We ran HSE06 on tetragonal potassium lithium silver selenide (K4LiAg3Se4) (space group I-42m) (remark: doubtful: it includes the strain energy of another functional's geometry) and found that its KAgSe–KLiSe mixing energy (P4/nmm endmembers as reference) is -2.593 meV/atom.